Compound & Symmetry & Case & Method & Remark & E − E(P3m1 order, 20% unlike pairs) [meV per atom] \\
\hline
In$_4$PAs$_2$Sb & P3m1 & P3m1 order with 30% unlike pairs & GFN1-xTB (tight binding) & - & 0.636 \\
InGa$_2$BP$_4$ & P3m1 & P3m1 order with 40% unlike pairs & PET-MAD-S 1.6 (machine-learned potential) & - & -1.706 \\
Mg2CdZnO4 & P3m1 & P3m1 order with 10% unlike pairs & HSE06 & doubtful: it includes the strain energy of another functional's geometry & 4.972 \\
MgCdZn$_2$O$_4$ & P3m1 & P3m1 order with 40% unlike pairs & LDA & - & -2.128 \\
Cd$_2$Hg$_3$ZnTe$_6$ & P3m1 & P3m1 order with 40% unlike pairs & rSCAN & doubtful: it includes the strain energy of another functional's geometry & 0.935 \\
Mo2S3Te & P-3m1 & P3m1 order with 5% unlike pairs & PBE & doubtful: it includes the strain energy of another functional's geometry & 3.264 \\